| crystal | symmetry | system | observed | theory | remark | surface energy [J/m2] |
|---|---|---|---|---|---|---|
| Br<sub>5</sub>S<sub>3</sub>Sb<sub>3</sub>Sn(1 0 -1) slab | P1 | - | - | r²SCAN+rVV10 | - | 0.19 |
| Ba31CaTi7SiN32 | P1 | (10-1) surface | - | r2SCAN | may be polar | 0.65 |
| fcc Fe | Fm-3m | (331) surface | Fe (fcc, Fm-3m): mean surface energy = 2.2 J/m² | r2SCAN | - | 2.43 |
| Ir<sub>3</sub>O<sub>11</sub>Pb<sub>3</sub>(1 1 1) slab | Pn-3 | - | - | r2SCAN | - | 0.87 |
| FeOs(1 1 0) slab | Pm-3m | - | - | r2SCAN | - | 2.92 |
| Hf<sub>4</sub>O<sub>5</sub>(0 0 1) slab | I4/m | - | - | r2SCAN | - | 0.88 |
| CoMn<sub>3</sub>Si<sub>4</sub>(11-23) slab | R3 | - | - | r2SCAN | - | 1.82 |
| In<sub>2</sub>Lu<sub>4</sub>Se<sub>7</sub>(0 0 1) slab | P2<sub>1</sub>/m | - | - | r²SCAN+rVV10 | - | 0.13 |
| Hf<sub>2</sub>Sb(1 1 1) slab | P4/nmm | - | - | PBEsol | - | 1.39 |
| BaPtSi<sub>3</sub>(1 1 0) slab | I4mm | - | - | r2SCAN | - | 0.81 |
| Bi<sub>2</sub>Pd<sub>2</sub>Sr(1 0 4) slab | P4/nmm | - | - | r2SCAN | - | 0.67 |
| AlCaCoO<sub>4</sub>(0 0 1) slab | Pnma | no spin | - | r2SCAN | - | 2.13 |